Simulation summary

DFT-HSE06 predicts that substitutional Al on an Ga site with added H near the amorphous Al2O3/amorphous InGaZnO4 interface (distance from interface 1 into the amorphous InGaZnO4: 6.3 Å) (remark: one site in one model; includes a wider rearrangement of the stack; not checked against measurements) has a H binding energy with E_F at the valence band edge of a-InGaZnO4 (free-atom reference, positive = bound) of 5.74 eV, an energy released on binding a free H atom, with the Fermi level at mid-gap of amorphous InGaZnO4 of 4.43 eV and an energy required to remove the H atom to a free atom, with the Fermi level at the CBM of amorphous InGaZnO4 of 3.12 eV.

r²SCAN+rVV10 predicts that a rocksalt MgO/BeO (001) superlattice (period of 7 + 1 cation planes, relaxed to zero stress) (remark: not checked against measurements) has an energy ΔE relative to a phase-separated mixture of 0.875 MgO (B1) and 0.125 BeO (B4) of 150.7 meV per formula unit.